{"compound": "4H-silicon carbide", "system": "(F_C–V_C) defect complex, kk configuration on C sites, total magnetic moment 0 μ_B for q = +1 and 1 μ_B for q = 0, metastable configuration for q = +1", "method": "hybrid DFT (HSE06)", "remark": "one vibration describes it poorly; such values missed their lab check", "Huang Rhys factor (charge +1, from the geometry of charge 0)": 19, "effective phonon energy (charge +1, along the +1/0 configuration coordinate) [meV]": 28, "Huang Rhys factor (charge 0, from the geometry of charge +1)": 13, "effective phonon energy (charge 0, along the +1/0 configuration coordinate) [meV]": 37, "emission width at 0 K (electron capture at charge +1) [eV]": 0.26, "emission width at 0 K (hole capture at charge 0) [eV]": 0.32}
{"compound": "α-alumina", "system": "(Hf_Al–H_i) defect complex, net magnetization 1 μB (q = -1), 0 μB (q = -2), metastable geometry for q = -1", "method": "DFT (r2SCAN)", "remark": "one vibration describes it poorly; such values missed their lab check", "Huang Rhys factor (charge -1, from the geometry of charge -2)": 52, "effective phonon energy (charge -1, along the -1/-2 configuration coordinate) [meV]": 27, "Huang Rhys factor (charge -2, from the geometry of charge -1)": 34, "effective phonon energy (charge -2, along the -1/-2 configuration coordinate) [meV]": 41, "emission width at 0 K (hole capture at charge -2) [eV]": 0.58}
{"compound": "zinc oxide", "system": "As_O center, net magnetization 0 μB (q = +5), 1 μB (q = +4), metastable geometry for q = +5", "method": "DD-r2SCAN", "remark": "it has rearranged away from the named sites; one charge is never the lowest (negative U); the same atoms are lower as another defect; an unsure charge correction; one vibration describes it poorly; from an extrapolated curve; such values missed their lab check", "Huang Rhys factor (charge +4, from the geometry of charge +5)": 110}
{"compound": "aluminum nitride", "system": "(B_Al–V_N) defect complex, net magnetization 1 μB (q = 0), 0 μB (q = -1)", "method": "DD-r2SCAN", "remark": "a lower electronic state was found; one vibration describes it poorly; such values missed their lab check", "Huang Rhys factor (charge 0, from the geometry of charge -1)": 25, "effective phonon energy (charge 0, along the 0/-1 configuration coordinate) [meV]": 69, "Huang Rhys factor (charge -1, from the geometry of charge 0)": 27, "effective phonon energy (charge -1, along the 0/-1 configuration coordinate) [meV]": 52, "emission width at 0 K (hole capture at charge -1) [eV]": 0.50}
{"compound": "monoclinic gallium oxide", "system": "Na_Ga center, on Ga bonded to 6 O at 2.00 Å on average, magnetization 0 μB per cell at charge 0 and 1 μB per cell at charge -1", "method": "hybrid DFT (HSE06)", "remark": "a lower electronic state was found; one vibration describes it poorly; from an extrapolated curve; such values missed their lab check", "Huang Rhys factor (charge -1, from the geometry of charge 0)": 120}
{"compound": "germanium", "system": "(C_Ge–C_Ge) defect complex, net magnetization 0 μB (q = 0), 1 μB (q = -1)", "method": "HISS", "remark": "a lower electronic state was found; the pair isn't bound at some charges; one vibration describes it poorly; from an extrapolated curve; such values missed their lab check", "Huang Rhys factor (charge -1, from the geometry of charge 0)": 96}
{"compound": "diamond cubic Si", "space_group": "Fd-3m", "system": "B on Si's site next to interstitial C, net spin 0 μB at charge +1 and 1 μB at charge 0", "method": "HISS", "remark": "one vibration describes it poorly; from an extrapolated curve; such values missed their lab check", "Huang Rhys factor (charge 0, from the geometry of charge +1)": 39}